Calculated properties

* amorphous-phase WO3, reaction W-O + HBr → W-Br + H-O of one molecule with one W-O bond, at one 1.7 Å bond picked for a low transition state, with the attacked W bonded to 4 O, and the leaving O to 1 W, in the product: r²SCAN+rVV10 (remark: a learned potential made the glass; other bonds change too; its cells are open ones, with large voids; the molecule splits at another bond first; the attacked bond doesn't fully break) Bader charge on the attacked W atom 2.96 e, QTAIM charge of the leaving O atom -1.11 e, net atomic charge of the molecule's Br from Bader analysis -0.47 e, QTAIM charge of the transferred H atom 0.68 e